Computed values

## cubic magnesium monoxide in Fm-3m, no. 225, substitutional Hg impurity at the Mg site (Hg_Mg), charge +2, spin 1, about Oh symmetry, nucleus: Mg with 6 O at 2.03 to 2.13 Å, 4.29 Å from the atom with the most spin, mean of 6 alike
DD-PBE0 on HSE06 geometries results
remark: the isotropic part lacks core polarization
A_iso(²⁵Mg): -0.07 MHz
²⁵Mg axial hyperfine parameter b (A∥ = a + 2b): -0.28 MHz